Computed values

We ran r2SCAN+D4 on Cu2TeI6 in R-3 (remark: doubtful) and found that its harmonic mean of the directional hole effective masses is 0.677 m_e.

We ran rev-vdW-DF2 on chalcopyrite LiGaSe2 and found that its harmonic mean of the directional hole effective masses is 0.429 m_e and its highest Γ-point phonon frequency of the simulation cell is 350.9 cm⁻¹.

When the aluminum gallium vanadium oxide AlGaV2O8 in C2/m is calculated with r2SCAN meta-GGA, the harmonic mean of the directional hole effective masses is 1.850 m_e, the highest Γ-point phonon frequency of the simulation cell is 978.2 cm⁻¹ and the energy of mixing ΔE_mix (reference states: GaVO4 and AlVO4, both in space group Cmcm) is -0.562 meV atom⁻¹.

We ran r2SCAN meta-GGA on Ba3Y4O9 in R-3 and found that its harmonic mean of the directional hole effective masses is 1.290 m_e.

When the gallium tantalum oxide GaTaO4 in F-43m is calculated with LDA+U (remark: doubtful), the harmonic mean of the directional hole effective masses is 3.045 m_e.

When Tl2ZnSiTe4 in I-42m is calculated with BEEF-vdW, the harmonic mean of the directional hole effective masses is 0.667 m_e, the modulus of rigidity (Hill average) is 10.87 GPa, the isotropic Young's modulus in the Voigt–Reuss–Hill (VRH) scheme is 27.86 GPa, the elastic stiffness c11 is 30.57 GPa, the elastic stiffness c12 is 16.17 GPa and the elastic stiffness c13 is 11.66 GPa.

We ran DFT-LDA on the rubidium lithium oxide Rb7LiO4 in P-43m and found that its harmonic mean of the directional hole effective masses is 3.075 m_e.

We ran DFT-LDA on Mo3S5Te in Cm and found that its harmonic mean of the directional hole effective masses is 0.883 m_e.